DFT-r2SCAN predicts that HfCrC (P-62m) has a formation enthalpy of -0.2 eV/atom. DFT-r2SCAN predicts that the (001) surface of Ni4Ge3Si (P21/m) (ending in Ge over Ni and Ni) has an E_vac − E_F of 4.5 eV.